1. Sc$_{4}$FeSeS$_{2}$ in P2/m: SevenNet-l3i5 (machine-learned potential) Voigt–Reuss–Hill shear modulus 36.53 GPa, isotropic Young's modulus in the Voigt–Reuss–Hill (VRH) scheme 94.93 GPa, isotropic Poisson ratio (VRH) 0.299, speed of sound (longitudinal, polycrystalline) 5.525 km s⁻¹, S-wave velocity of the polycrystalline material 2.956 km s⁻¹, θ$_{D}$ from elastic constants 369.6 K
2. Au$_{4}$MnGa in Cmmm: MACE-MPA-0 (machine-learned potential) Voigt–Reuss–Hill shear modulus 18.91 GPa, isotropic Young's modulus in the Voigt–Reuss–Hill (VRH) scheme 53.93 GPa, isotropic Poisson ratio (VRH) 0.426, speed of sound (longitudinal, polycrystalline) 3.167 km s⁻¹, S-wave velocity of the polycrystalline material 1.140 km s⁻¹, θ$_{D}$ from elastic constants 148.9 K